crystal	case	theory	remark	IAO atomic charge of zirconium in the electronic ground state [e]
orthorhombic Hf0.5Zr0.5O2(100) film on an amorphous SiO2 substrate	Zr atom (bonded to 6 O at 1.98 to 2.25 Å; 2.5 Å from the defect's centre; 6.5 Å into the orthorhombic Hf0.5Zr0.5O2 from the other interface) at an O vacancy (charge +2; 4.5 Å into the orthorhombic Hf0.5Zr0.5O2 from the interface) in a stack	DFT-HSE06	one small model of the interface; the alloy is an ordered stand-in; includes a wider rearrangement of the stack	1.58